{"formula": "zinc-blende GeSi", "sg": "F-43m", "case": "Ta on Si's site", "xc": "DD-RSH-CAM", "remark": "this charge state isn't settled", "distance from the Ta atom to its nearest neighbour, Si (charge -2) [Å]": 2.45, "displacement of the Ta atom from the lattice site (charge -2) [Å]": 2.27}
{"formula": "amorphous In2O3", "case": "hydroxyl's H at an O vacancy holding two H (charge +2)", "xc": "LAK on r2SCAN geometries", "remark": "such values missed their lab check, which had only other elements; a learned potential made the glass", "size of the quadrupole coupling C_Q of ²H (mean over 7 sites) [MHz]": 0.258, "size of the quadrupole coupling C_Q of ²H (lowest of 7 sites) [MHz]": 0.219, "size of the quadrupole coupling C_Q of ²H (highest of 7 sites) [MHz]": 0.289, "scatter (1σ) of the size of the quadrupole coupling C_Q of ²H (over 7 sites) [MHz]": 0.026}
{"formula": "aqueous cleavage of the Si-P bond of SiH2(OH)-PH2 (a cluster model of phosphorus-doped silicon) by F⁻ with NH4⁺", "case": "microsolvated by 3 additional H2O, c(preassociated etchant) = 1 mol/L, competing associative path, not the lowest path found", "xc": "r2SCAN-D4/SMD//B3LYP-D4", "remark": "this method missed its lab check", "Gibbs energy barrier at 25 °C (largest rise from the reactants or any minimum reached first) [kJ/mol]": 50.5}
{"formula": "Si4O5N2/Si(001)", "case": "Si dangling bond (backed by three Si, a model of the Pb1 centre) with added Br near the interface, Si side of interface 2, d = 1.1 Å", "xc": "DFT-HSE06", "remark": "one site in one model; the site was built around H, so may be tight; a lower structure may be missing; not checked against measurements", "passivation reaction energy (negative if exothermic) exchanging atoms with Br2 molecules (Fermi level at mid-gap of Si) [eV]": -0.32, "passivation reaction energy (negative if exothermic) from HBr, releasing 1/2 H2 (Fermi level at mid-gap of Si) [eV]": 0.22}
{"formula": "Si-Si bond cleavage by aqueous HF in the SiF3-Si(SiH3)2GeH3 cluster model of SiGe", "case": "microsolvated by 3 extra waters, 1 mol/L etchant, associative route", "xc": "LC-ωPBE-D3(BJ)/SMD//B3LYP-D4", "remark": "this method missed its lab check; in ωB97M-V/SMD it lies below a neighboring minimum, so is no barrier from that side", "Gibbs energy of the first transition state relative to the separated reactants (Si-F forms and H transfer, 25 °C) [kJ/mol]": 28.2}
{"formula": "gas-phase protolysis TiCpCl3 + HCOOH → Ti(HCOO)Cl3 + CpH", "xc": "ωB97X-D3(BJ)", "Ti-O distance (new bond in the first product) [Å]": 2.00, "Ti-O Mayer bond order (new bond in the first product)": 1.17, "Hirshfeld charge on the Ti in the first product [e]": 0.47, "H-C distance (new bond in the second product) [Å]": 1.11, "H-C Mayer bond order (new bond in the second product)": 0.92}
{"formula": "InF3(01-12)", "case": "ligand transfer F* + AlCl(CH3)2 → CH3* + AlFCl(CH3), which hands CH3 to a top In atom (originally bonded to 6 F; already with 1 CH3 in place of as many F), 1.17 nm² cell", "xc": "rev-vdW-DF2//r2SCAN+rVV10", "remark": "not checked against measurements", "adsorption energy before reaction (negative if bound) [eV]": -2.14, "reaction energy (from the separated reactants to the separated products, in the surface's lowest form found) [eV]": -0.30}
{"formula": "near-interface H interstitial at Al2O3 on Al0.25Ga0.75N(0001)", "case": "5.0 Å into the Al0.25Ga0.75N from interface 2, the N face, (000-1), of Al0.25Ga0.75N against Al2O3, bonded to 1 N at charge +1, bonded to 1 Al + 2 Ga at charge -1", "xc": "DFT-r2SCAN", "remark": "one site in one model; the same calculation in HSE06 missed its lab check", "transition level above valence band of Al0.25Ga0.75N (+1/-1) [eV]": 2.38}
{"formula": "O-vacancy defect in an a-Ga-Zn-O film composition of Ga:Zn = 2:1 (atomic)", "case": "average over 16 sites, each O site surrounded by 2 Ga + 1 Zn", "xc": "DFT-HSE06", "remark": "a learned potential made the glass; not checked against measurements", "lowest single-hop barrier (charge +2, the vacancy moves) [eV]": 0.88}
{"formula": "α-cristobalite SiO2(101) with 4.9 single silanols per nm²", "case": "reaction O-La(C5H5)2* + H2O → O-La(C5H5)(OH)* + CpH (co-reactant's ligand exchange; following O-H* + LaCp3 → O-La(C5H5)2* + CpH; the grafted La is bonded to two O and two OH of the surface), 1.63 nm² cell", "xc": "transition-state theory on rev-vdW-DF2//r2SCAN+rVV10", "remark": "r2SCAN+rVV10 missed its lab check on barriers; a lower path may exist", "log10 of the rate of crossing the barrier in s⁻¹ (from the gas at 1 Torr, per free site, 100 °C)": 1.6, "log10 of the rate of crossing the barrier in s⁻¹ (from the gas at 1 Torr, per free site, 200 °C)": 1.9, "log10 of the rate of crossing the barrier in s⁻¹ (from the gas at 1 Torr, per free site, 300 °C)": 2.1, "log10 of the rate of crossing the barrier in s⁻¹ (from the gas at 1 Torr, per free site, 400 °C)": 2.3, "log10 of the rate constant of crossing the barrier in s⁻¹ (from the adsorbed state, 100 °C)": 2.9, "log10 of the rate constant of crossing the barrier in s⁻¹ (from the adsorbed state, 200 °C)": 5.2}
{"formula": "m-hafnia", "case": "nearest-neighbor C_O–Zr_Hf pair, charge -1, spin 1/2, on the O site with 4 Hf at a mean 2.20 Å, about C1 symmetry, nucleus: Hf with 6 O at 2.04 to 2.27 Å and 1 C at 2.27 Å, 2.27 Å from the atom with the most spin", "xc": "DFT-HSE06", "remark": "this charge is never the stable one; the isotropic part lacks core polarization", "isotropic ¹⁷⁷Hf hyperfine coupling a [MHz]": 124, "axial ¹⁷⁷Hf hyperfine coupling b (A∥ = a + 2b) [MHz]": 16.8}
{"formula": "gas-phase dissociation Ti(NHMe)(NMe2)3⁻ → Ti(NMe2)3⁻ + NHMe", "xc": "ωB97M-V//ωB97X-D3(BJ)", "remark": "not checked against measurements; a ground state's spin is unsure", "dissociation energy at 0 K [eV]": 3.90}